When the initial uptake of HfI4 with no inhibitor on clean TiN(100) versus amorphous SiO2 with a surface OH density of 4.1 per nm² (precursor gas at 10 Pa) is calculated with transition-state theory on r²SCAN+rVV10 (no better than guessing on published processes) (remark: this method missed its lab check on sticking probabilities; first steps on ideal surfaces, not a film's selectivity; one patch of a glass that a learned potential made; the reference surface relaxed to a lower form; the slab has a lower form; this approach missed its lab check on selectivity; uptake on TiN(100) may be too high), the orders of magnitude in uptake-rate ratio, TiN(100) over SiO2, at 150 °C is 0.0, the orders of magnitude in uptake-rate ratio, TiN(100) over SiO2, at 250 °C is 0.0 and the orders of magnitude in uptake-rate ratio, TiN(100) over SiO2, at 350 °C is 0.0.